Calculated properties

According to MACE-MPA-0 (machine-learned potential), the neutral Pd vacancy (site 1 of 5) in Ag3Pd12Ge [#123] (32-site supercell, all Δμ = 0 relative to the elemental phases) has a defect formation energy of 1.17 eV.
At the LDA level, O-site N (site 3 of 3) in Sn5O6 [#14] (8.33% N-doped) shows a calculated widest gap in the density of states around EF of 0.931 eV and a calculated HOMO-LUMO gap of 0.000 eV.